DFT results

crystal  system  method  shortest distance from the molecule's H to the surface's S [Å]  net charge of the adsorbed molecule by Bader charge analysis [e]
clean (0001) surface of ruthenium  H2O adsorbed on a full inhibitor layer of 1-octanethiol (bound by OctSH → C8H17S* + ½ H2; 5.7 per nm²), 1.57 nm² of surface per supercell  r2SCAN+rVV10  2.47  -0.06